According to DFT-r2SCAN, orthorhombic ScNbAs in Pnma has a permittivity at 633 nm (ε1) of 5.5 and a permittivity at 633 nm (ε2) of 23.
According to DFT-r2SCAN, Co5Pt in P-62m has a permittivity at 633 nm (ε1) of -12 and a permittivity at 633 nm (ε2) of 38.
According to r2SCAN+rVV10, tetragonal Sr₃BiTe₄ in I4/mmm has a permittivity at 633 nm (ε1) of 3.7 and a permittivity at 633 nm (ε2) of 0.23.
At the r2SCAN+rVV10 level, hexagonal BiCu₂Te₂ in P6₃/mmc shows a permittivity at 633 nm (ε1) of 1.5 and a permittivity at 633 nm (ε2) of 29.
At the DFT-r2SCAN level, tetragonal Hf₄NiIr₃ in I4/mmm shows a permittivity at 633 nm (ε1) of -2.7 and a permittivity at 633 nm (ε2) of 13.
At the DFT-r2SCAN level, monoclinic Pt₈Zn₂Ga in C2/m shows a permittivity at 633 nm (ε1) of -8.3 and a permittivity at 633 nm (ε2) of 28.
According to DFT-r2SCAN, rhombohedral Sc₂Ni₃Si in R-3m has a permittivity at 633 nm (ε1) of -4.7 and a permittivity at 633 nm (ε2) of 15.
According to r2SCAN+rVV10, tetragonal BaTiSe₂S in P4/mmm has a permittivity at 633 nm (ε1) of -0.02 and a permittivity at 633 nm (ε2) of 24.
At the DFT-r2SCAN level, orthorhombic Mg₃Pt₂ in Immm shows a permittivity at 633 nm (ε1) of -1.3 and a permittivity at 633 nm (ε2) of 8.2.
According to DFT-r2SCAN, tetragonal HfNb₂Al₂ in P4/mbm has a permittivity at 633 nm (ε1) of 7.2 and a permittivity at 633 nm (ε2) of 16.
According to DFT-r2SCAN, La3YS4 in C2/m has a permittivity at 633 nm (ε1) of -3.7 and a permittivity at 633 nm (ε2) of 2.2.
According to DFT-r2SCAN, orthorhombic Mg₂ZrPd₂ in Cmmm has a permittivity at 633 nm (ε1) of -6.9 and a permittivity at 633 nm (ε2) of 11.
According to DFT-r2SCAN, Ca2Pd3As2 in C2/m has a permittivity at 633 nm (ε1) of 1.4 and a permittivity at 633 nm (ε2) of 14.
According to DFT-r2SCAN, tetragonal ZnIn₂Sn in P4/mmm has a permittivity at 633 nm (ε1) of -42 and a permittivity at 633 nm (ε2) of 24.
According to DFT-r2SCAN, hexagonal Ba₂NiCuAs₂ in P-6m2 has a permittivity at 633 nm (ε1) of 6.4 and a permittivity at 633 nm (ε2) of 7.6.
According to DFT-r2SCAN, orthorhombic ScPtZn in Cmcm has a permittivity at 633 nm (ε1) of -3.9 and a permittivity at 633 nm (ε2) of 12.
At the DFT-r2SCAN level, ScZr2Ir in Immm shows a permittivity at 633 nm (ε1) of 0.56 and a permittivity at 633 nm (ε2) of 25.
At the DFT-r2SCAN level, cubic Laves phase GdIr₂ shows a permittivity at 633 nm (ε1) of -8.8 and a permittivity at 633 nm (ε2) of 36.
At the DFT-r2SCAN level, orthorhombic Y₄PtSe₃ in Cmmm shows a permittivity at 633 nm (ε1) of 3.6 and a permittivity at 633 nm (ε2) of 4.1.
According to r2SCAN+rVV10, trigonal BaLaPd₂Sb₂ in P-3m1 has a permittivity at 633 nm (ε1) of 0.27 and a permittivity at 633 nm (ε2) of 12.
At the DFT-r2SCAN level, tetragonal Y₂RhIr₃Si₄ in P-4m2 shows a permittivity at 633 nm (ε1) of 2.0 and a permittivity at 633 nm (ε2) of 16.
At the r2SCAN+rVV10 level, Ca4SbTe3 in Pm-3m shows a permittivity at 633 nm (ε1) of 4.2 and a permittivity at 633 nm (ε2) of 0.84.
According to DFT-r2SCAN, orthorhombic Nb₃AuGa₂ in Cmmm has a permittivity at 633 nm (ε1) of 2.3 and a permittivity at 633 nm (ε2) of 21.
According to r2SCAN+rVV10, monoclinic La₄GeSeS₂ in P2/m has a permittivity at 633 nm (ε1) of 2.5 and a permittivity at 633 nm (ε2) of 6.7.